transition-state theory on r²SCAN+rVV10 run on H-free amorphous silicon oxycarbide with 9 at.% C (Si42C10O64 model), reaction Si-O + CH3OH → Si-OCH3 + H-O of one molecule with one Si-O bond, at one 1.67 Å bond picked for a low transition state, with the attacked Si bonded to 4 O, and the leaving O to 2 Si at an angle of 133° to the bond (remark: not checked against measurements; the glass is a bond-switching model; other bonds change too; no tunnelling or back reaction) finished: log₁₀ of the pseudo-first-order rate constant per bond in s⁻¹, in equilibrium with gas at 1 bar and 400 °C = 7.9, log₁₀ of the pseudo-first-order rate constant per bond in s⁻¹, in equilibrium with gas at 1 bar and 900 °C = 6.8
transition-state theory on r²SCAN+rVV10 run on amorphous GeSe2, reaction Se-Se + CH3OH → Se-OCH3 + H-Se of one molecule with one Se-Se bond, at one 2.35 Å bond picked as typical, with the attacked Se bonded to 1 Se and 1 Ge, and the leaving Se to 1 Se and 1 Ge at an angle of 97° to the bond (remark: not checked against measurements; a learned potential made the glass; includes a lasting rearrangement of the glass; no tunnelling or back reaction) finished: log₁₀ of the pseudo-first-order rate constant per bond in s⁻¹, in equilibrium with gas at 1 bar and 400 °C = -11.2, log₁₀ of the pseudo-first-order rate constant per bond in s⁻¹, in equilibrium with gas at 1 bar and 900 °C = -4.5
transition-state theory on r²SCAN+rVV10 run on amorphous InGaZnO4, reaction In-O + NH3 → In-NH2 + H-O of one molecule with one In-O bond, at one 2.09 Å bond picked for a low transition state, with the attacked In bonded to 5 O, and the leaving O to 1 Zn and 2 In at angles of 93° and 132° to the bond (remark: not checked against measurements; a learned potential made the glass; other bonds change too; may be several orders of magnitude too high; the search is unsure in glasses with a metal; rough, as the saddle's unstable mode wasn't resolved; includes a lasting rearrangement of the glass; a higher saddle may lie on the way; no tunnelling or back reaction) finished: log₁₀ of the pseudo-first-order rate constant per bond in s⁻¹, in equilibrium with gas at 1 bar and 25 °C = -8.0
transition-state theory on r²SCAN+rVV10 run on amorphous LaAlO3, reaction Al-O + CH3OH → Al-OCH3 + H-O of one molecule with one Al-O bond, at one 1.72 Å bond picked for a low transition state, with the attacked Al bonded to 4 O, and the leaving O to 1 Al and 2 La at angles of 103° and 143° to the bond (remark: not checked against measurements; a learned potential made the glass; other bonds change too; may be several orders of magnitude too high; the search is unsure in glasses with a metal; rough, as the saddle's unstable mode wasn't resolved; the attacked bond doesn't fully break; a higher saddle may lie on the way; no tunnelling or back reaction) finished: log₁₀ of the pseudo-first-order rate constant per bond in s⁻¹, in equilibrium with gas at 1 bar and 25 °C = -8.7
transition-state theory on r²SCAN+rVV10 run on amorphous phase of Ta2O5, reaction Ta-O + CH3OH → Ta-OCH3 + H-O of one molecule with one Ta-O bond, at one 1.84 Å bond picked as typical, with the attacked Ta bonded to 6 O, and the leaving O to 2 Ta at an angle of 145° to the bond (remark: not checked against measurements; a learned potential made the glass; other bonds change too; may be several orders of magnitude too high; the search is unsure in glasses with a metal; rough, as the saddle's unstable mode wasn't resolved; the attacked bond doesn't fully break; includes a lasting rearrangement of the glass; a higher saddle may lie on the way; the search may have missed a lower form; no tunnelling or back reaction) finished: log₁₀ of the pseudo-first-order rate constant per bond in s⁻¹, in equilibrium with gas at 1 bar and 25 °C = -28.4
transition-state theory on r²SCAN+rVV10 run on amorphous phase of GeSe, reaction Ge-Ge + H2S → Ge-SH + H-Ge of one molecule with one Ge-Ge bond, at one 2.6 Å bond picked for a low transition state, with the attacked Ge bonded to 2 Se and 1 Ge, and the leaving Ge to 2 Se and 2 Ge at angles of 103°, 110° and 127° to the bond (remark: not checked against measurements; a learned potential made the glass; other bonds change too; may be several orders of magnitude too high; includes a lasting rearrangement of the glass; no tunnelling or back reaction) finished: log₁₀ of the pseudo-first-order rate constant per bond in s⁻¹, in equilibrium with gas at 1 bar and 25 °C = -9.7
transition-state theory on r²SCAN+rVV10 run on amorphous phase of Ta3N5, reaction Ta-N + NH3 → Ta-NH2 + H-N of one molecule with one Ta-N bond, at one 2.04 Å bond picked as typical, with the attacked Ta bonded to 6 N, and the leaving N to 4 Ta at angles of 99°, 112° and 127° to the bond (remark: not checked against measurements; a learned potential made the glass; other bonds change too; the search is unsure in glasses with a metal; the attacked bond doesn't fully break; no tunnelling or back reaction) finished: log₁₀ of the pseudo-first-order rate constant per bond in s⁻¹, in equilibrium with gas at 1 bar and 400 °C = -16.2, log₁₀ of the pseudo-first-order rate constant per bond in s⁻¹, in equilibrium with gas at 1 bar and 900 °C = -7.1